1. In2Ni2LaB (P4/mmm): PBEsol E_form -0.29 eV/atom
2. Ga5InP6 (P-4m2): LDA (remark: doubtful: it includes the strain energy of another functional's geometry) E_form -0.36 eV/atom
3. Pb2HfTiO6 (Imm2): HSE06 E_form -2.39 eV/atom
4. SrBa5SSe3Te2 (Cm): PBEsol E_form -1.97 eV/atom
5. BiSc2NaO6 (R3): LDA E_form -2.54 eV/atom
6. TiSiC2 (P3m1): PBEsol E_form -0.11 eV/atom
7. Zr2Rh6B (Fm-3m): HSE06 E_form -1.04 eV/atom
8. CuAgLa2 (Amm2): AM05 (remark: doubtful: it includes the strain energy of another functional's geometry) E_form -0.10 eV/atom
9. stannite CdAg2GeSe4: PET-MAD-S 1.6+D3(BJ) (machine-learned potential) E_form -0.35 eV/atom
10. Hf2TaW2N5 (P3m1): MACE-MPA-0 (machine-learned potential) E_form -0.85 eV/atom
11. PtCuCa2N (P4/mmm): PBEsol E_form -0.63 eV/atom
12. Nb2TaC2 (Immm): PET-MAD-S 1.6 (machine-learned potential) E_form -0.66 eV/atom